Computed values

We ran r2SCAN molecular dynamics on one impact of a neutral 50 eV Kr atom on dimerized Si(100) (2×1) with a single Cl chemisorbed on every dimer atom (normal incidence, b = 1.91 Å and 0.14 Å to Si atoms at 1.2 Å and 2.5 Å below the top respectively, T<sub>s</sub> = 0 K, taken at maximum projectile force) (remark: the slab is thin for this impact; one trajectory, not a mean) and found that its depth of the projectile (below the host's highest atom, negative above it) is 1.12 Å. When diffusion of the pair of substitutional Pd and a vacancy on Ni sites along the Σ3 (112)[1-10] symmetric tilt grain boundary in CsCl-type NiAl is calculated with RPBE (remark: not checked against measurements; a lower path may exist), the migration barrier (along [1-10]) is 2.16 eV. We ran r2SCAN on an O atom (bonded to 4 In; 2.61 Å from the defect) at an O vacancy (charge +2; the missing O was bonded to 3 In; nearest metals In at 2.3 Å, In at 2.5 Å, In at 2.8 Å, In at 3.2 Å and In at 3.2 Å) in amorphous In-Zn oxide (In:Zn = 5:1) (remark: such values missed their lab check; a learned potential made the glass; the sign means little, as η is near 1) and found that its quadrupole coupling C_Q of ¹⁷O is -3.30 MHz and its field-gradient asymmetry η is 0.90. When heavily vanadium-doped β-Ga<sub>2</sub>O<sub>3</sub> (C2/m) with dopants occupying 8.33% of the gallium sites (3.2×10²¹ atoms/cm³) (neutral dopant in a periodic supercell, site coordinated by 6 O, undoped r2SCAN lattice parameters, without SOC) is calculated with TASK on r2SCAN geometries (remark: not checked against measurements), the computed mean energy of the third-lowest majority-spin impurity band in the gap (above the valence band edge) is 3.50 eV, the computed bottom of the third-lowest majority-spin impurity band in the gap (above the valence band edge) is 3.45 eV, the computed top of the third-lowest majority-spin impurity band in the gap (above the valence band edge) is 3.52 eV, the filling of the third-lowest majority-spin impurity band in the gap is 0.0 %, the share on V of the third-lowest majority-spin impurity band in the gap is 89 % and the share on V's neighbors of the third-lowest majority-spin impurity band in the gap is 8 %. We ran HISS on an aluminum–aluminum defect pair (Al<sub>Hf</sub>–Al<sub>Hf</sub>) in monoclinic hafnium oxide (P2<sub>1</sub>/c, monoclinic) (total magnetization (μB): 2 for q = +2, 1 for q = +1) (remark: the same atoms are lower as another defect; the host also self-traps holes; from an extrapolated curve; such barriers missed their lab check, and real ones can be far lower) and found that its classical capture barrier from the configuration-coordinate curves (hole capture at charge +1) is 0.09 eV and its Marcus capture barrier (hole capture at charge +1) is 0.08 eV. When tetragonal BaTiO<sub>3</sub> (001) (space group P4mm) grown on SrO-terminated SrRuO<sub>3</sub>(001) and capped by SrO-terminated SrMoO<sub>3</sub>(001), in short circuit (17 cation planes thick, ending in TiO2, cubic perovskite SrRuO3 and cubic perovskite SrMoO3 strained to fit the film, abrupt single-domain model, polarized away from the top interface, reached by spontaneous reversal from the opposite polarity, planes counted from the interface that the polarization points away from) is calculated with r2SCAN+rVV10 (remark: not checked against measurements), the density of states at the Fermi level in cation plane 13 is 0.00031 per eV per cation, the density of states at the Fermi level in cation plane 14 is 3e-05 per eV per cation, the density of states at the Fermi level in cation plane 15 is 0.0043 per eV per cation, the density of states at the Fermi level in cation plane 16 is 0.0013 per eV per cation and the density of states at the Fermi level in cation plane 17 is 0.076 per eV per cation. We ran LAK on r2SCAN geometries on an O atom (bonded to 4 Ga; 2.83 Å from the defect) at an O vacancy holding one H (charge -1; as H on metal; the missing O was bonded to 1 In and 2 Ga; nearest metals Ga at 1.4 Å, Ga at 1.6 Å, In at 2.4 Å, Ga at 2.8 Å and Ga at 3.4 Å) in amorphous In-Ga oxide (In:Ga = 1:5) (remark: such values missed their lab check; a learned potential made the glass; metals trap two of the electrons, and in HSE06 such forms are almost never as stable as charge +1) and found that its quadrupole coupling C_Q of ¹⁷O is 2.08 MHz. When a silicon vacancy near the interface of HfO<sub>2</sub>/SiO<sub>2</sub> on Si<sub>0.75</sub>Ge<sub>0.25</sub>(001) coherently strained to Si (4.5 Å into the Si0.75Ge0.25 from interface 4, the lower (001) face of Si0.75Ge0.25 against SiO2, at a site bonded to 1 Ge + 3 Si, Fermi level at the VBM of Si0.75Ge0.25, against Si) is calculated with HSE06 (remark: one site in one model; includes a wider rearrangement of the stack; not checked against measurements), the formation energy (charge 0) is 3.34 eV. When gaseous SiF2(NCO) (name: difluoro(isocyanato)silicon) is calculated with binary-encounter-Bethe (BEB) theory on Hartree-Fock orbitals with an ωB97M-V threshold (remark: this method missed its lab check), the peak total electron-impact ionization cross section is 7.90 Å². We ran r2SCAN on nitrogen on the silicon site near the Si<sub>4</sub>O<sub>5</sub>N<sub>2</sub>/silicon(001) interface (Si side of interface 1, d = 7.3 Å) (remark: one site in one model; shallow levels aren't counted) and found that its stable charge with the Fermi level at the VBM of Si is 0.00 e and its stable charge with the Fermi level at the CBM of Si is -1 e. We ran r2SCAN+rVV10//rev-vdW-DF2 on the reaction AlCpCl* → Al(Cp)* + Cl* on Al/Cu-terminated θ-CuAl2(101) (remark: this method puts whole depositions too far uphill) and found that its reaction energy (each species adsorbed separately) is -0.16 eV. We ran PBEsol on HSE06 geometries on Ca on Zr's site next to a vacancy of O in monoclinic ZrO2 (P21/c) (charge -1, spin 1/2, on the O site with 3 Zr at a mean 2.09 Å, about C1 symmetry, nucleus: Zr with 7 O at 2.06 to 2.27 Å, 3.4 Å from the atom with the most spin) (remark: hardly checked against measurements for such a metal; the orbital term is left out, and may be large; the isotropic part lacks core polarization) and found that its axial ⁹¹Zr hyperfine coupling b (A∥ = a + 2b) is 0.45 MHz. We ran r2SCAN on an In atom (bonded to 5 O; 3.88 Å from the defect) at an O vacancy holding one H (charge +1; as H on metal; the missing O was bonded to 2 In and 2 Zn; nearest metals Zn at 1.9 Å, In at 2.1 Å, Zn at 2.6 Å, In at 3.0 Å and In at 3.6 Å) in amorphous In-Zn oxide (In:Zn = 1:1) (remark: not checked against measurements; a learned potential made the glass; without the cell's charged background, about 0.2 eV higher per unit of positive charge; with the core hole its sign may differ) and found that its initial-state In 1s binding-energy shift (relative to its element's mean in the defect-free film) is -0.20 eV and its initial-state In 1s binding-energy shift (relative to the same atom without the defect) is -0.03 eV. When a lithium–tin defect pair (Li<sub>Ga</sub>–Sn<sub>Ga</sub>) in beta-gallium oxide (charge +1, spin 1, on the Ga site with 4 O at a mean 1.84 Å and the Ga site with 6 O at a mean 2.00 Å, about Cs symmetry, nucleus: Sn with 6 O at 2.01 to 2.12 Å, part of the defect, 4.49 Å from the atom with the most spin) is calculated with r2SCAN on HSE06 geometries, the net spin on the atom (in its Voronoi cell) is 0.000 electrons. We ran r2SCAN-D4//ωB97X-D3(BJ) on the gas-phase abstraction Ti(N(CH3)2)2Cl2 + OH → Ti(CH3NCH2)(N(CH3)2)Cl2 + H2O (remark: the same calculation in ωB97M-V missed its lab check on transition metals' reaction enthalpies) and found that its reaction enthalpy at 298 K is -125.2 kJ/mol. When H on Te's site in Bi3SbTe6 (R-3m) (an ordered alloy, on the 6c site with 3 Bi neighbours at a mean 3.07 Å) is calculated with HSE06 (remark: spin-orbit coupling matters here, and is left out; a charge may not be stable; this method missed its lab check), the transition level above valence band (+3/+1) is 0.04 eV and the transition level below conduction band (+3/+1) is 0.68 eV. We ran HSE06 on r2SCAN geometries on heavily As-doped diamond (Fd-3m, doping concentration 1.4 × 10²¹ cm⁻³, 0.781% of C lattice sites) (neutral dopants in a periodic supercell, undoped r2SCAN lattice parameters, without SOC) (remark: this method missed its lab check) and found that its computed change in the band gap (undoped host with as many electrons in jellium) is -0.038 eV, its optical effective mass (undoped host with as many electrons in jellium) is 0.399 m_e and its unscreened plasma energy (undoped host with as many electrons in jellium) is 2.19 eV. We ran HSE06 on an antimony–zinc defect pair (Sb<sub>Sn</sub>–Zn<sub>Sn</sub>) in rutile tin dioxide (charge +1, spin 1, about C1 symmetry, nucleus: Sn with 6 O at 2.00 to 2.14 Å, 2.14 Å from the atom with the most spin) (remark: the isotropic part lacks core polarization) and found that its principal ¹¹⁹Sn hyperfine value (smallest in size) is 68.1 MHz, its principal ¹¹⁹Sn hyperfine value (middle in size) is 69.8 MHz and its principal ¹¹⁹Sn hyperfine value (largest in size) is 76.9 MHz. We ran LAK on r2SCAN geometries on an O atom (bonded to 3 Ga; 2.92 Å from the defect) at an O vacancy holding one H (charge -1; as H on metal; the missing O was bonded to 1 In and 2 Ga; nearest metals Ga at 1.7 Å, In at 2.0 Å, Ga at 3.0 Å, Ga at 3.5 Å and Ga at 3.5 Å) in non-crystalline In-Ga oxide of metal composition In:Ga = 1:1 (remark: such values missed their lab check; a learned potential made the glass; it may ionize in a larger cell; metals trap two of the electrons, and in HSE06 such forms are almost never as stable as charge +1; includes a lasting rearrangement of the glass) and found that its quadrupole coupling C_Q of ¹⁷O is 3.67 MHz. When a gallium–gallium defect pair (Ga<sub>Hf</sub>–Ga<sub>Hf</sub>) in ordered Hf<sub>0.5</sub>Zr<sub>0.5</sub>O<sub>2</sub> (Pc, monoclinic) (polar orthorhombic phase, Hf and Zr in alternate (001) planes, charge -1, spin 1/2, about C1 symmetry, nucleus: O with 1 Ga at 1.90 Å and 1 Zr at 2.19 Å, with the most spin) is calculated with r2SCAN on HSE06 geometries (remark: this charge is never the stable one), the quadrupole coupling eQVzz/h of ¹⁷O is -10.2 MHz and the net spin on the atom (in its Voronoi cell) is 0.659 electrons. We ran DD-RSH-CAM on cadmium substituting for niobium in ferroelectric lithium niobate (remark: a charge may not be stable) and found that its zero phonon line (electron capture at charge -2) is 3.71 eV, its relaxation energy (electron capture at charge -2) is 1.81 eV, its mean phonon energy (electron capture at charge -2) is 56 meV, its lower bound on the Huang Rhys factor (electron capture at charge -2) is 32.2, its classical barrier to nonradiative capture (electron capture at charge -2) is 0.50 eV and its emission peak if radiative (electron capture at charge -2) is 1.90 eV. We ran r2SCAN-D4//ωB97X-D3(BJ) on the gas-phase ion-pair formation e⁻ + Sn(OEt)4 → Sn(OEt)3⁻ + OEt⁺ (rearranged) + e⁻ (remark: not checked against measurements) and found that its thermochemical threshold energy at 0 K is 6.33 eV. When a Ga atom (bonded to 4 O; 2.72 Å from the defect) at interstitial H (charge -1; as a hydroxyl; nearest metals In at 2.6 Å, In at 2.7 Å, Ga at 2.7 Å, In at 2.8 Å and In at 3.0 Å) in amorphous In-Ga-Zn oxide (In:Ga:Zn = 2:1:2) is calculated with r2SCAN (remark: not checked against measurements; a learned potential made the glass; it may ionize in a larger cell; metals trap two of the electrons, and in HSE06 such forms are almost never as stable as charge +1; includes a lasting rearrangement of the glass; without the cell's charged background, about 0.2 eV higher per unit of positive charge; with the core hole its sign may differ), the initial-state Ga 1s binding-energy shift (relative to its element's mean in the defect-free film) is 0.38 eV and the initial-state Ga 1s binding-energy shift (relative to the same atom without the defect) is 0.43 eV. We ran r2SCAN on a hafnium–vacancy defect pair (Hf<sub>Si</sub>–V<sub>N</sub>) in beta-silicon nitride (P6<sub>3</sub>/m, hexagonal) (q = +3, N site (3 × Si, 1.73 Å)) (remark: such values missed their lab check; the frozen core may make Si's shifts 10 to 20% too large) and found that its initial-state Si 2p binding-energy shift from the perfect crystal (one atom 3.0 Å from the defect's centre) is 2.46 eV, its initial-state Si 2p binding-energy shift from the perfect crystal (mean over 2 atoms 3.1 Å from the defect's centre, the lower in value of 2 sorts there) is 1.23 eV and its initial-state Si 2p binding-energy shift from the perfect crystal (one atom 3.1 Å from the defect's centre, the higher in value of 2 sorts there) is 2.31 eV. We ran transition-state theory on PBEsol with r2SCAN+rVV10's prefactor on a lone Ta adatom at a step of Pt(100) whose edge runs along a close-packed row (remark: the same calculation in r2SCAN+rVV10 missed its lab check on barriers; the adatom is metastable, as it's lower once it enters or rearranges the surface; the prefactor is assumed, and may be tenfold off) and found that its rate per path of descending the step by exchange (25 °C) is 9.4e+08 s⁻¹, its rate per path of descending the step by exchange (100 °C) is 4.7e+09 s⁻¹, its rate per path of descending the step by exchange (250 °C) is 2.9e+10 s⁻¹ and its rate per path of descending the step by exchange (400 °C) is 8e+10 s⁻¹. We ran r2SCAN + harmonic transition-state theory on a near-interface Si-O bond (regular, non-defective) in the SiO<sub>2</sub>/Si<sub>0.5</sub>Ge<sub>0.5</sub>(001) stack, Si<sub>0.5</sub>Ge<sub>0.5</sub> strained to Si (0.6 Å into the Si0.5Ge0.5 from interface 1, total charge 0, reaction: Si-O + NH3 → Si-NH2 + H-O) (remark: one path at one site in one model; the bonds that change differ from those named; more than one step, with one saddle converged; only H's modes are counted; no tunnelling; not checked against measurements) and found that its kinetic isotope effect on the forward rate, hydrogen over deuterium (at 125 °C) is 4.1, its kinetic isotope effect on the forward rate, hydrogen over deuterium (at 400 °C) is 2.4, its kinetic isotope effect on the reverse rate, hydrogen over deuterium (at 125 °C) is 3.4 and its kinetic isotope effect on the reverse rate, hydrogen over deuterium (at 400 °C) is 2.3. We ran r2SCAN ΔSCF on r2SCAN+rVV10 geometries on a Zr atom (in C9H17N2Zr; bonded to 2 N and 5 C, and to 2 N of the surface) of the adsorbed product of the step N-H* + ZrCp(NMe2)3 → N-Zr(C5H5)(NMe2)2* + HNMe2 on AlN(10-10), with one NH2 on each top Al and one H on each top N (coverage 1.08 per nm²) (remark: not checked against measurements; the product may have lower forms; less sure for a transition metal in a compound) and found that its core-level Zr 3d5/2 binding-energy shift (relative to Zr bonded to 3 N and 5 C in gaseous ZrCp(NMe2)3) is -1.06 eV, its initial-state part of the Zr 3d5/2 shift (relative to Zr bonded to 3 N and 5 C in gaseous ZrCp(NMe2)3) is -0.15 eV and its final-state (screening) part of the Zr 3d5/2 shift (relative to Zr bonded to 3 N and 5 C in gaseous ZrCp(NMe2)3) is -0.91 eV. We ran r2SCAN+rVV10 on Ga adatom on free-standing O-doped 1H-WS<sub>2</sub> monolayer (one upper-face S replaced by O) (at the saddle point for penetration through the sheet) and found that its deformation energy of the sheet is 7.84 eV. We ran optB86b-vdW on r2SCAN geometries on vacancy-assisted yttrium migration in dinickel silicide (Ni<sub>2</sub>Si) (Pnma, orthorhombic) (Ni sublattice, paired with V_Ni, lattice parameters b < a < c, rich limits at the elemental references or the onset of spontaneous vacancy formation, other compounds not considered) (remark: the same calculation in r2SCAN missed its lab check; an upper bound; diffusion in real samples may be far faster) and found that its activation energy of diffusion with equilibrium vacancies (Ni-rich) is 2.18 eV and its activation energy of diffusion with equilibrium vacancies (Si-rich) is 1.37 eV. We ran HSE06 on K on As's site in alpha-As2Te3 (C2/m) (on the 4i site with 3 Te neighbours at a mean 2.67 Å) (remark: a lower state may be missing; not converged with the cell's size; spin-orbit coupling matters here, and is left out; this method missed its lab check) and found that its transition level above valence band (0/-2) is 0.22 eV and its transition level below conduction band (0/-2) is 0.51 eV. When a cadmium–germanium defect pair (Cd<sub>Ga</sub>–Ge<sub>Ga</sub>) in hexagonal gallium nitride (charge +1, spin 1/2, about C1 symmetry, nucleus: Cd with 4 N at 2.13 to 2.27 Å, part of the defect, 2.27 Å from the atom with the most spin) is calculated with HSE06 (remark: the isotropic part lacks core polarization), the isotropic ¹¹¹Cd hyperfine coupling a is 449 MHz and the axial ¹¹¹Cd hyperfine coupling b (A∥ = a + 2b) is -48.3 MHz. When SiFN(CH<sub>3</sub>)<sub>2</sub>* ⟶ SiN(CH<sub>3</sub>)<sub>2</sub>* + F* on the Si-terminated ZrSi<sub>2</sub>(021) surface (c < a < b) is calculated with rev-vdW-DF2 (remark: this method missed its lab check; the barrier may be too low, as DFT didn't follow the whole path), the activation barrier from the adsorbed reactant is 0.49 eV.